r2SCAN+rVV10 predicts that monoclinic Cd1 Cl2 F1 Tl1 (space group P2₁/m, No. 11) has an E_form of -1.65 eV per atom.

LDA+SOC predicts that rhombohedral As2 Be1 Cs2 K2 (space group R-3m, No. 166) has an E_form of -0.43 eV per atom.

optB86b-vdW predicts that orthorhombic Al2 Ru1 Y1 (space group Cmcm, No. 63) (remark: doubtful: it includes the strain energy of another functional's geometry) has an E_form of -0.57 eV per atom.

DFT-LDA predicts that monoclinic Mg1 S6 V2 (space group C2/m, No. 12) (remark: doubtful: it includes the strain energy of another functional's geometry) has an E_form of -0.80 eV per atom.

DFT-LDA gives monoclinic ordered HgBr₁.₅I₀.₅ (space group Cm, No. 8) an E_form of -0.68 eV per atom.

r²SCAN predicts that tetragonal Ni5 Sb1 Te2 (space group I4/mmm, No. 139) (remark: doubtful: it includes the strain energy of another functional's geometry) has an E_form of -0.19 eV per atom.

r²SCAN predicts that tetragonal In2 Se5 (space group I4/m, No. 87) has an E_form of -0.44 eV per atom.

PET-OMat-S (machine-learned potential) gives tetragonal Co5 Li1 (space group P4/mmm, No. 123) an E_form of 0.10 eV per atom.

r2SCAN+D4 gives hexagonal ordered Cu₃In₀.₅Al₀.₅ (space group P-6m2, No. 187) an E_form of -0.08 eV per atom.

r²SCAN gives orthorhombic ordered GaP₀.₄As₀.₄Sb₀.₂ (space group Imm2, No. 44) an E_form of -0.41 eV per atom.

r²SCAN gives orthorhombic ordered Co₂Hf₀.₅Ti₀.₅Si₂ (space group Cmmm, No. 65) an E_form of -0.63 eV per atom.

r²SCAN gives MgYCu2 (space group Fm-3m) an E_form of -0.18 eV per atom.

rVV10 gives trigonal As2 F2 Hf1 O6 (space group P-3m1, No. 164) an E_form of -2.10 eV per atom.

SCAN+rVV10 predicts that cubic F6 Ge1 Sr1 (space group Fm-3m, No. 225) has an E_form of -3.30 eV per atom.

r²SCAN predicts that tetragonal Ca1 La1 Ni1 (space group I4mm, No. 107) has an E_form of -0.08 eV per atom.

r²SCAN predicts that MgCu2HfTe4 (space group I-42m) has an E_form of -0.53 eV per atom.

r2SCAN+SOC predicts that Cs4AuCl3 (space group Pm-3m) has an E_form of -1.74 eV per atom.

PET-OMat-S (machine-learned potential) gives tetragonal Co1 Ga3 La1 (space group I4mm, No. 107) an E_form of -0.51 eV per atom.

GGA-PBEsol predicts that orthorhombic Al3 Nb1 Pd6 Ta2 (space group Cmmm, No. 65) has an E_form of -0.62 eV per atom.

GGA-PBEsol gives tetragonal C1 N2 Nb4 (space group I-4m2, No. 119) an E_form of -0.97 eV per atom.

RPA@r2SCAN predicts that rhombohedral Cs1 Se2 Y1 (space group R3m, No. 160) has an E_form of -2.02 eV per atom.

r2SCAN+rVV10 gives tetragonal Mn1 O6 Sr2 W1 (space group I4/m, No. 87) (remark: not the ground state; doubtful: it includes the strain energy of another functional's geometry) an E_form of -2.85 eV per atom.

HSE gives tetragonal Au1 Ni2 Zn1 (space group I-4m2, No. 119) an E_form of -0.04 eV per atom.

GGA-PBEsol gives orthorhombic Ca1 Mg3 O4 (space group Pmmm, No. 47) an E_form of -2.80 eV per atom.